rhombohedral GaCdSbSe (R3m) by r²SCAN+rVV10 → hole mass (in the ab plane) 0.24 m_e, hole mass (along c) 1.7 m_e
monoclinic ZnBaSbF7 (P21/c) by r2SCAN → hole mass (along b) 2.1 m_e, hole mass (at 26° from a) 2.4 m_e, hole mass (along [101]) 15 m_e
rhombohedral PbTl2P2O7 (R32) by r2SCAN → hole mass (in the ab plane) 0.63 m_e, hole mass (along c) 0.86 m_e
orthorhombic Ti2GdNaO6 (Pmn21) by r2SCAN → hole mass (along a) 4.9 m_e, hole mass (along c) 5.0 m_e, hole mass (along b) 5.7 m_e
trigonal KSO3Cl (P-3m1) by r2SCAN → hole mass (in the ab plane) 9.9 m_e
CsTlSnCl6 (P312) by r²SCAN+rVV10 → hole mass (in the ab plane) 6.4 m_e, hole mass (along c) 11 m_e
trigonal InHgKF6 (P-31c) by r2SCAN → hole mass (in the ab plane) 25 m_e
monoclinic RuCdCsCl6 (C2) by r²SCAN+rVV10 → hole mass (along c) 6.2 m_e, hole mass (along b) 26 m_e